Compound, Symmetry, Case, Method, Remark, Result
AlN, -, interstitial Fe (Feᵢ), r2SCAN with HSE06 band edges, a lower state may be missing; less sure for a partly filled d or f shell; the host's gap may be too narrow, (+/2+) CTL above the VBM 2.40 eV; (+/2+) CTL below the CBM 3.19 eV; (0/+) CTL above the VBM 3.79 eV; donor ionization energy (0/+) 1.81 eV
4H-SiC, -, "Mg-on-Si substitution (Mg_Si), in its lowest form at each charge", DD-r2SCAN, not checked against measurements, (2-/-) CTL above the VBM 1.37 eV; pressure coefficient of ε(-1/-2) − E_V 2 meV/GPa; d[E_C − ε(-1/-2)]/dP 1 meV/GPa
rutile TiO₂, -, interstitial Ru (Ruᵢ), r2SCAN with HSE06 band edges, a lower state may be missing; less sure for a partly filled d or f shell; an unsure finite-size correction; the host's gap is unsure, (5+/6+) CTL above the VBM 0.56 eV; (5+/6+) CTL below the CBM 2.82 eV; (4+/5+) CTL above the VBM 1.36 eV; (4+/5+) CTL below the CBM 2.02 eV
β-Si₃N₄, -, "interstitial H (Hᵢ), net spin 0 μB at charge +1 and 1 μB at charge 0, in a metastable form at charge 0", r2SCAN, one charge is never the lowest (negative U); this method missed its lab check, (0/+) CTL above the VBM 4.58 eV; donor ionization energy (0/+) 0.40 eV
intralayer W interstitial in freestanding monolayer 2H-WSe₂ under 4% biaxial tensile strain, -, -, r2SCAN+rVV10, such values missed their lab check, (0/+) CTL above the VBM 0.26 eV; donor ionization energy (0/+) 0.86 eV; vacuum-referenced (+1/0) charge transition level -5.15 eV
tetragonal perovskite TiBaO₃, -, interstitial Cu (Cuᵢ), HSE06, the perfect host is probably unstable at 0 K; a lower state may be missing; less sure for a partly filled d or f shell; the host's gap is unsure; this method missed its lab check, (2+/3+) CTL above the VBM 0.96 eV; (2+/3+) CTL below the CBM 2.40 eV; (+/2+) CTL above the VBM 2.61 eV; (+/2+) CTL below the CBM 0.76 eV
Se vacancy in freestanding monolayer InSe, -, -, r2SCAN+rVV10 + spin-orbit coupling, such values missed their lab check, (+/2+) CTL above the VBM -0.32 eV; (+/2+) CTL below the CBM 2.37 eV; vacuum-referenced (+2/+1) charge transition level -6.56 eV; (0/+) CTL above the VBM 0.08 eV; donor ionization energy (0/+) 1.97 eV; vacuum-referenced (+1/0) charge transition level -6.16 eV
Al₃YN₄, Cm, "Ru-on-Al substitution (Ru_Al), an ordered alloy, on the 2a site with 4 N neighbours at a mean 1.95 Å", HSE06, less sure for a partly filled d or f shell; the host's gap may be too narrow, (2+/3+) CTL above the VBM 0.37 eV; (2+/3+) CTL below the CBM 3.37 eV; (+/2+) CTL above the VBM 0.86 eV; (+/2+) CTL below the CBM 2.88 eV; (0/+) CTL above the VBM 1.92 eV; donor ionization energy (0/+) 1.82 eV